[DD-PBE0 on HSE06 geometries] m-zirconium(IV) oxide, defect pair of a titanium atom occupying a zirconium lattice site and an oxygen monovacancy, charge 0, spin 1, on the O site with 3 Zr at a mean 2.09 Å, about C1 symmetry, nucleus: O with 4 Zr at 2.10 to 2.28 Å, 4.92 Å from the atom with the most spin: isotropic hyperfine parameter a for ¹⁷O = -2.85 MHz, anisotropic ¹⁷O hyperfine coupling constant b (A∥ = a + 2b) = -0.59 MHz, ∫(ρ↑ − ρ↓) dV over the atom's Voronoi cell = 0.008 electrons
[HSE06 hybrid DFT] theta-aluminum(III) oxide, defect pair of a hafnium atom occupying an aluminum lattice site and the hydrogen interstitial, charge +1, spin 1/2, on the Al site with 6 O at a mean 1.93 Å, about Cs symmetry, nucleus: O with 3 Al at 1.77 to 1.88 Å, 2.88 Å from the atom with the most spin (remark: this charge is never the stable one): isotropic hyperfine parameter a for ¹⁷O = -53.7 MHz, anisotropic ¹⁷O hyperfine coupling constant b (A∥ = a + 2b) = -6.02 MHz, CQ(¹⁷O) = 3.39 MHz, asymmetry of the EFG tensor = 0.17, ∫(ρ↑ − ρ↓) dV over the atom's Voronoi cell = 0.048 electrons, PAW-sphere s spin population of the atom = 0.006 electrons
[DD-PBE0 on HSE06 geometries] HfZrO4 (Pc), Ti on Hf's site next to Y on Zr's site, polar orthorhombic phase, Hf and Zr in alternate (001) planes, charge 0, spin 1/2, about C1 symmetry, nucleus: O with 1 Ti at 2.03 Å, 1 Hf at 2.11 Å, 1 O at 2.23 Å and 1 Y at 2.38 Å, with the most spin (remark: a lower, rearranged state exists): isotropic hyperfine parameter a for ¹⁷O = -57.1 MHz, anisotropic ¹⁷O hyperfine coupling constant b (A∥ = a + 2b) = -77.1 MHz, CQ(¹⁷O) = -7.38 MHz, ∫(ρ↑ − ρ↓) dV over the atom's Voronoi cell = 0.489 electrons
[HSE06 hybrid DFT] beta-gallium sesquioxide, defect pair of a calcium atom occupying a gallium lattice site and the hydrogen interstitial, charge +1, spin 1/2, on the Ga site with 6 O at a mean 2.00 Å, about C1 symmetry, nucleus: O with 3 Ga at 1.84 to 1.98 Å, 2.78 Å from the atom with the most spin: isotropic hyperfine parameter a for ¹⁷O = -14.4 MHz, anisotropic ¹⁷O hyperfine coupling constant b (A∥ = a + 2b) = -12.0 MHz, CQ(¹⁷O) = 4.10 MHz, asymmetry of the EFG tensor = 0.50, ∫(ρ↑ − ρ↓) dV over the atom's Voronoi cell = 0.067 electrons, PAW-sphere s spin population of the atom = 0.002 electrons
[DD-PBE0 on HSE06 geometries] monoclinic hafnium(IV) oxide (P2_1/c, No. 14), defect pair of a fluorine atom occupying an oxygen lattice site and an indium atom occupying a hafnium lattice site, charge +1, spin 1/2, on the O site with 3 Hf at a mean 2.08 Å, about C1 symmetry, nucleus: O with 3 Hf at 2.04 to 2.19 Å, 2.77 Å from the atom with the most spin: isotropic hyperfine parameter a for ¹⁷O = -7.92 MHz, anisotropic ¹⁷O hyperfine coupling constant b (A∥ = a + 2b) = -8.56 MHz, ∫(ρ↑ − ρ↓) dV over the atom's Voronoi cell = 0.048 electrons